Computed values

[DFT-PBEsol] elpasolite cesium sodium lanthanum chloride: wavenumber of the lowest-lying optical phonon at the Brillouin zone centre (negative if imaginary) = -37.67 1/cm, direction-averaged optical dielectric constant = 2.797, long-wavelength index of refraction (isotropic average) = 1.672, extraordinary minus ordinary refractive index = 0.000